(1̄11)-oriented monoclinic HfO₂ after surface hydroxylation (2.3 × 10¹⁴ terminal and 2.3 × 10¹⁴ bridging OH groups/cm²), surface Hf atom (bonded to 6 O and H; 1.6 Å below the adsorbate-free surface's top heavy atom) beside reacted SiH3Cl (split into SiH3 (on Hf and O) and Cl (on Hf)), adsorbate coverage of 0.76 per nm²
functional: r²SCAN ΔSCF on r²SCAN+rVV10 geometries
remark: its lab check passed, but had no case like this; its calibration, in a metal, may not carry over; other products may be lower; less sure for a transition metal in a compound
Hf 4f7/2 core-level binding energy (CLBE, from the surface's pre-adsorption vacuum level, aligned to one measured peak): 21.51 eV